DFT results

Compound & Space group & Functional & Result \\
\hline
K3RbSe2 & P-4m2, tetragonal & r2SCAN & density 2.541 g cm⁻³; mean distance to the closest neighbouring atom 3.360 Å; unit cell dimension a 5.504 Å; lattice parameter c 7.782 Å; average distance from the Se site to its 8 nearest neighbors 3.370 Å \\
rhombohedral Cd$_{4}$ZnSTe$_{4}$ & R3m & r2SCAN & density 5.522 g cm⁻³; mean distance to the closest neighbouring atom 2.693 Å; unit cell dimension a 4.474 Å; lattice parameter c 55.03 Å; average distance from the Zn site to its 4 nearest neighbors 2.691 Å \\